CeBa$_{2}$S$_{4}$ (Pbam, No. 55); r2SCAN+rVV10; magnetic moment: 0.00 Bohr magnetons per atom
ScBeZn (P-6m2), (11-22) surface; r²SCAN; γ$_{surf}$: 1.50 J/m²
TiZr$_{2}$Cl$_{6}$ (P6$_{3}$/m, No. 176), temperature: 300, grain: 20; Boltzmann equation in r2SCAN+U+rVV10; average phonon linewidth-to-frequency ratio at 300 K from the Boltzmann transport equation with r2SCAN+U: 0.66 %; κ$_{C}$/(κ$_{P}$ + κ$_{C}$) at T = 300 K (r2SCAN+U phonon BTE): 0.96 %
InSbSeS2 (R-3m); optB86b-vdW; ρ: 5.15 g/cm^3; energy above the lowest-energy combination of other phases: 40 meV atom⁻¹